Calculated properties

When the gas-phase reaction LuI3 → LuI2 + I is calculated with CCSD(T)//PBE0-D3(BJ) (remark: not checked against measurements), the bond dissociation enthalpy at 298 K is 364.5 kJ mol⁻¹. We ran r2SCAN+rVV10 on a substrate-free HfO2 film with a thickness of 6 cation layers, cut parallel to the (001) plane of the polar Pca21 crystal (1 × (2 F in place of one O) on each side of the 26 Å² cell, polar c-axis, sides named by the as-cut polarization direction) (remark: not checked against measurements; the film left that phase as it relaxed, and what it became depends on the search) and found that its average M–F_2c bond length on the negative polar face is 2.11 Å, its average Bader charge of F bonded to 2 cations at the negative polar face is -0.75 e, its average M–O_2c bond length on the negative polar face is 1.95 Å, its average Bader charge of O bonded to 2 cations at the negative polar face is -1.18 e, its average M–O_3c bond length on the negative polar face is 2.09 Å and its average Bader charge of O bonded to 3 cations at the negative polar face is -1.31 e. We ran r2SCAN+rVV10 on one H2 molecule in amorphous Si3N4 (at one cell's bottleneck, in a ring of 4 Si and 4 N atoms, centred 1.8 Å from the nearest atom of the undisturbed glass, closest contact H to Si 1.87 Å, at the transition state) (remark: a learned potential made the glass; for the intact gas, which may also react with the glass) and found that its guest harm. vib. freq. (highest, glass fixed) is 4180 cm-1, its 2nd highest harmonic vibrational wavenumber of the guest in the rigid glass is 1350 cm-1, its 3rd highest harmonic normal-mode frequency of the gas species with the glass network fixed is 1220 cm-1, its 4th highest guest harmonic frequency in the frozen-host approximation is 860 cm-1 and its 5th highest guest harmonic frequency in the frozen-host approximation is 510 cm-1. We ran HSE on Al,Nb-codoped polar orthorhombic HfO2 (Pca2₁) with 6.25% Al and 6.25% Nb on the cation sites (unstressed, one Hf28Al2Nb2O64 special quasi-random structure, single-domain, long axis labelled 1, positive 3 along the polarization relative to the fluorite parent phase) (remark: not checked against measurements) and found that its elastic constant C44 is 91 GPa, its elastic constant C55 is 68 GPa and its elastic constant C66 is 115 GPa.